Computed values

compound & space group & system & functional & remark & result \\
\hline
O-site N with added H close to the a-SiO$_{2}$/a-InGaZnO$_{4}$ interface & - & 6.3 Å into the amorphous InGaZnO4 from interface 2 & hybrid DFT (HSE06) & one site in one model; the passivant doesn't stay bonded at the defect & net spin moment (charge state +5) 1 μB; largest Hirshfeld spin of one atom, on N (charge state +5) 0.56 μB \\
adsorbate-free GaAs(110) & - & gain peak (mostly the rock of CH3 bonded to N; the lower in wavenumber of 2 such) in the infrared difference spectrum (after less before, reacting groups only, field normal to the surface, 20 cm-1 line width) of the step SiMe3(NMe2) → SiMe3* + NMe2*, 1.4 nm² cell & r2SCAN+rVV10 & the product may have lower forms & harmonic wavenumber 1141 cm-1 \\
vacancy-compensated Eu-doped Pca2₁ ZrO$_{2}$, Eu on 12.5% of cation sites and vacancies on 3.12% of O sites & - & stress-free, one quasi-random Zr28Eu4O62 cell, single domain, axis 1 the long one and 3 along the polarization as counted from fluorite & hybrid DFT (HSE06) & not checked against measurements; a more distorted form of the stress-free polar phase is lower; functionals disagree widely & piezoelectric constant e33 -0.80 C/m² \\
VN & #187 & Pt diffusion via vacancies, on V's site, paired with a vacancy of V & RPBE on r2SCAN geometries & not checked against measurements; a structure wasn't relaxed in its final electronic state & solute-vacancy binding energy (positive if they attract) 1.06 eV \\
rutile SnO$_{2}$ & #136 & Mo dopant on a Sn site (MoSn), net spin 0 μB at charge +2 and 1 μB at charge +1 & DFT (r2SCAN) & such barriers missed their lab check, and real ones can be far lower & classical capture barrier from the configuration-coordinate curves (electron capture at charge +2) 0.05 eV; Marcus capture barrier (electron capture at charge +2) 0.06 eV; classical capture barrier from the configuration-coordinate curves (hole capture at charge +1) 0.01 eV; Marcus capture barrier (hole capture at charge +1) 0.01 eV \\
amorphous ternary oxide containing gallium and zinc in a mole ratio of 1 to 2 & - & Ga atom (bonded to 4 O; 3.64 Å from the defect) at interstitial H (charge -1; as H on metal; nearest metals Zn at 1.6 Å, Zn at 2.0 Å, Zn at 2.7 Å, Zn at 2.9 Å and Zn at 3.0 Å) & DFT (r2SCAN) & such values missed their lab check; a learned potential made the glass; usually not the lowest form at this charge; includes a lasting rearrangement of the glass & quadrupole coupling C_Q of ⁷¹Ga 13.2 MHz; field-gradient asymmetry η 0.31 \\
anatase (TiO$_{2}$) & - & N–Y complex (NO–YTi), charge +1, spin 1/2, about Cs symmetry, nucleus: N with 1 O at 1.34 Å, 2 Ti at 1.98 to 2.13 Å and 1 Y at 2.42 Å, part of the defect and with the most spin & hybrid DFT (HSE06) & the sign means little, as η is near 1 & quadrupole coupling eQVzz/h of ¹⁴N -4.56 MHz; field-gradient asymmetry η 0.92 \\
ferroelectric t-PbTiO$_{3}$(001) (P4mm) between (001)-oriented iron plates with no voltage across them & - & 17 cation planes thick, ending in TiO2, bcc Fe strained to fit the film, abrupt single-domain model & r2SCAN+rVV10 & this method missed its lab check; carriers spilled into the film in r2SCAN+rVV10, so barriers and fields reflect a pinned band edge, not the interface; includes any change in the interface's bonding & effective screening length 0.022 Å \\
amorphous In-Ga-Zn-O (In:Ga:Zn = 1:4:1) & - & O atom (neighbours Ga at 1.80 Å (which has 4 O), In at 2.03 Å (5 O)), defect-free, quenched sample 2, 1 eV broadening, energy scale calibrated to ZnO's measured peak & r2SCAN with a full core hole & such values missed their lab check; a learned potential made the glass & onset of the O K-edge absorption (where the cross-section reaches 0.25 Mb) 531.25 eV; centroid of the O K-edge absorption (over 528 to 548 eV) 538.32 eV; peak energy of the O K-edge absorption (1st of 3 peaks) 533.9 eV; peak energy of the O K-edge absorption (2nd of 3 peaks) 536.4 eV; peak energy of the O K-edge absorption (3rd of 3 peaks) 538.6 eV \\
ZnO (P63mc) with Re on 2.78% of the Zn sites (1.2×10²¹ cm⁻³) & - & periodic array of neutral dopants, at the undoped r2SCAN lattice, site symmetry 1, no spin-orbit coupling & DFT (r2SCAN) & not checked against measurements; another form is close in energy, and other methods may prefer it & computed mean energy of the second-lowest majority-spin impurity band in the gap (above the valence band edge) 0.92 eV; computed bottom of the second-lowest majority-spin impurity band in the gap (above the valence band edge) 0.60 eV; computed top of the second-lowest majority-spin impurity band in the gap (above the valence band edge) 0.99 eV; filling of the second-lowest majority-spin impurity band in the gap 100 %; share on Re of the second-lowest majority-spin impurity band in the gap 35 %; share on Re's neighbors of the second-lowest majority-spin impurity band in the gap 21 % \\
the gas-phase dissociative electron attachment e⁻ + Zr(NMe2)3(O2CH) → Zr(NMe2)3⁻ + O2CH & - & - & r2SCAN-D4//ωB97X-D3(BJ) & not checked against measurements & thermochemical threshold energy at 0 K 5.27 eV \\
Mo impurity in a Σ5(001) twist boundary of FCC Ir & - & substituting for Ir, 1.35 solute atoms per nm² & PBEsol + Landauer transport & the same calculation in r2SCAN missed its lab check on pure metals' clean boundaries; may not be converged & specific resistance added to the clean boundary's 0.055 fΩ m²; specific resistance 0.656 fΩ m²; mean electron reflection probability 57.3 %; Landauer conductance per area 0.8728 ×10¹⁵ S/m² \\
amorphous In-Ga-Zn oxide (In:Ga:Zn = 1:1:2) & - & O atom (bonded to 4 Zn at 1.94 to 2.06 Å), defect-free, quenched sample 7 & HSE06 on r2SCAN geometries & such values missed their lab check; a learned potential made the glass & quadrupole coupling C_Q of ¹⁷O 2.98 MHz \\
Ca adatom on free-standing O-doped 1H-MoTe$_{2}$ monolayer (one upper-face Te replaced by O) & - & where it lands from below & r2SCAN+rVV10 & this method missed its lab check & height above the sheet's mid-plane -3.71 Å \\
antipolar o-ZrO$_{2}$ (201) film (Pbca, freestanding, 12 cation layers thick) & - & indexed on a 10.1 × 5.3 × 5.1 Å cell, bare & r2SCAN+rVV10 & not checked against measurements & mean cation Bader charge in cation layer 1 (counted from the surface, mean of both faces) 2.60 e; mean cation Bader charge in cation layer 2 (counted from the surface, mean of both faces) 2.66 e; mean cation Bader charge in cation layer 3 (counted from the surface, mean of both faces) 2.67 e; mean cation Bader charge in cation layer 4 (counted from the surface, mean of both faces) 2.68 e; mean cation Bader charge in cation layer 5 (counted from the surface, mean of both faces) 2.68 e; mean cation Bader charge in cation layer 6 (counted from the surface, mean of both faces) 2.68 e \\
solid Pb(C14H24P)2 (C14H24P has SMILES Cc1c(C(C)(C)C)[p-]c(C(C)(C)C)c1C) & - & molecular crystal, space group P21/c, 4 formula units per primitive cell & rev-vdW-DF2 & - & mean Pb-P bond length 2.870 Å; shortest intermolecular H-H contact 2.10 Å; shortest intermolecular C-C contact 3.31 Å; shortest intermolecular C-H contact 2.76 Å \\
(110)-oriented germanium in which every top surface atom carries one H atom & - & etch step F2(g) → F (on a further Ge) + F (on a further H), with the surface's Ge-Ge and Ge-H parted, which frees HF, with the surface's Ge-Ge formed (the first reaction of F2 near the Ge-Ge back bond of (*Ge)(*GeH)GeF2; once the site has reacted with 1 HF), 1.36 nm² cell & transition-state theory on RPBE//r2SCAN+rVV10 & r2SCAN+rVV10 missed its lab check on barriers; another bond may react more easily; the saddle may be that of another motion & log10 of the rate of crossing the barrier in s⁻¹ (from the gas at 1 Torr, per free site, 25 °C) 3.2; log10 of the rate of crossing the barrier in s⁻¹ (from the gas at 1 Torr, per free site, 250 °C) 3.6; log10 of the rate of crossing the barrier in s⁻¹ (from the gas at 1 Torr, per free site, 600 °C) 3.9 \\
amorphous In-Ga-Zn-O (In:Ga:Zn = 2:1:3) & - & O atom (neighbours Zn at 1.94 Å (which has 4 O), In at 2.04 Å (5 O), In at 2.05 Å (5 O); 3.08 Å from the defect) at an O vacancy (charge 0; the missing O was bonded to 2 In and 1 Zn; nearest metals Zn at 1.7 Å, In at 1.9 Å, In at 2.1 Å, In at 3.3 Å and Zn at 3.5 Å) & r2SCAN with a full core hole & such values missed their lab check; a learned potential made the glass; it may ionize in a larger cell & shift of the onset of the O K-edge absorption (relative to the same atom without the defect) -0.15 eV; shift of the centroid of the O K-edge absorption (relative to the same atom without the defect) 0.03 eV \\
beta-Ga$_{2}$O$_{3}$ & #12 & S dopant on an O site (SO), charge +1, spin 1/2, on the O site with 3 Ga at a mean 1.91 Å, about C1 symmetry & DD-PBE0 on HSE06 geometries & this charge is never the stable one & net spin on all the Ga atoms 0.03 electrons; net spin on all the O atoms 0.40 electrons; net spin on all the S atoms 0.57 electrons \\
vacancy-compensated Ce-doped Zn$_{0.67}$Mg$_{0.33}$O in the layered hexagonal phase, kept flat, with 4.17% Ce and 4.17% vacancies per cation site & - & stress-free, one quasi-random Zn28Mg16Ce2O48 cell & r2SCAN+rVV10 & - & mean Bader charge of Zn 1.30 e; mean Bader charge of Mg 1.74 e; mean Bader charge of Ce 2.29 e; mean Bader charge of O -1.43 e \\
bare (111)-oriented rhodium surface & - & C atom (in CH3Al; bonded to 3 H and Al) of the adsorbed product of the step AlMe2* → AlMe* + Me* (earlier: AlMe3 monomer dissociates at its bond to Me), coverage 1.01 per nm² & r2SCAN+rVV10 & the product may have lower forms & bond length C-H 1.09 Å; bond length C-Al 1.95 Å; height above the adsorbate-free surface's top heavy atom 3.9 Å \\
beta-Si$_{3}$N$_{4}$ & #176 & Li dopant on a Si site (LiSi) & DD-RSH-CAM & - & distance from the Li atom to its nearest neighbour, N (charge +1) 1.88 Å; displacement of the Li atom from the lattice site (charge +1) 0.02 Å \\
clean amorphous InGaZnO$_{4}$ surface & - & one impact of a neutral 15 eV Ar atom, incident along the normal, aimed at a point 0.1 Å from the middle of the widest gap between the top atoms, on a line that passes 1.13 Å from O 1.8 Å below the top and 1.83 Å from Zn 2.4 Å below the top, slab at 0 K, depths below the host's highest atom, negative above it & r2SCAN molecular dynamics & the total energy wasn't well conserved; one trajectory, not a mean; a learned potential made the glass & gain in potential energy (at 1.3 fs) -0.02 eV; gain in potential energy (at 8.9 fs) 0.12 eV; gain in potential energy (at 16.7 fs) 1.18 eV; gain in potential energy (at 25.1 fs) 3.61 eV; gain in potential energy (at 34.9 fs) 3.24 eV; gain in potential energy (at 46.1 fs) 4.79 eV \\
Hf(CH$_{3}$O)* → Hf* + CH$_{3}$O* on the Hf/N-terminated HfN(100) surface & - & - & rev-vdW-DF2 & - & Hf-O distance in the transition state (breaking bond) 3.36 Å; magnitude of the transition state's imaginary frequency (rigid slab) 101 cm-1; net Bader charge on the adsorbate in the transition state -0.46 e; zero-point correction to the forward barrier -0.03 eV \\
transition state of the gas-phase protolysis Ti(N(CH3)2)2Cl2 + N2H4 → Ti(N(CH3)2)(NH2NH)Cl2 + HN(CH3)2 & - & singlet path & ωB97X-D3(BJ) & - & magnitude of the imaginary frequency 1254 cm-1; total Hirshfeld charge on the first reactant's atoms -0.20 e \\
bare (110)-oriented tantalum surface & - & ordered monolayer of C6H6O (R-OH → RO* + ½ H2, R = phenyl), 4.35 molecules per nm², 2 per cell & rev-vdW-DF2 & not checked against measurements & work function of the uncoated surface 4.99 eV \\
rhombohedral Sb2Te3 & R-3m & Nb on Sb's site & DD-RSH-CAM & - & distance from the Nb atom to its nearest neighbour, Te (charge +1) 2.82 Å; displacement of the Nb atom from the lattice site (charge +1) 0.20 Å; distance from the Nb atom to its nearest neighbour, Te (charge 0) 2.84 Å; displacement of the Nb atom from the lattice site (charge 0) 0.18 Å \\
SnS-type monolayer PbSnS$_{2}$ with Sn and S in the upper half and Pb and S in the lower half & - & in a form with no polar shift, on its own relaxed lattice & DFT-PBEsol & not checked against measurements & energy relative to the polar form 2.33 meV per 4-atom cell \\
bixbyite In$_{2}$O$_{3}$ & #206 & Zr–vacancy complex (ZrIn–VIn), charge -1, spin 1/2, on the In site with 6 O at a mean 2.18 Å and the In site with 6 O at a mean 2.19 Å, about C1 symmetry, nucleus: In with 6 O at 2.10 to 2.27 Å, 2.22 Å from the atom with the most spin & hybrid DFT (HSE06) & this charge is never the stable one & net spin on the atom (in its Voronoi cell) -0.006 electrons; net s spin on the atom (in its PAW sphere) -0.003 electrons; net p spin on the atom (in its PAW sphere) -0.006 electrons; net d spin on the atom (in its PAW sphere) -0.001 electrons \\
Ni2Si & Pnma & W migration by the interstitial mechanism, axes b < a < c & DFT (r2SCAN) & - & Bader charge of W (at the transition state) 0.42 e; magnetic moment of W (at the transition state) 0 μB; relaxation volume (at the transition state) 28.6 Å³; shortest W-Ni distance (at the transition state) 2.26 Å; shortest W-Si distance (at the transition state) 2.32 Å \\
wurtzite GaN & P63mc & Mg on Ga's site next to Mn on Ga's site, charge -1, Cs symmetry & HSE06 at r2SCAN's lattice & - & mean distance from Mg to 4 N neighbours (for the defect's Mg) 2.051 Å \\
single-layer WSe$_{2}$ & - & one impact of a neutral 25 eV Ar atom, incident along the normal, aimed at a point 0.1 Å from the middle of the widest gap between the top atoms, on a line that passes 1.81 Å from Se at the top and 1.94 Å from Se at the top, slab at 0 K, depths below the host's highest atom, negative above it & r2SCAN molecular dynamics & one trajectory, not a mean & kinetic energy of the projectile (at 38.2 fs) 4.01 eV; kinetic energy of the projectile (at 81.4 fs) 0.35 eV; kinetic energy of the projectile (at 114.5 fs) 1.45 eV; kinetic energy of the projectile (at 135.7 fs) 2.92 eV; kinetic energy of the projectile (at 165.3 fs) 4.82 eV; kinetic energy of the projectile (at 178.7 fs) 4.89 eV \\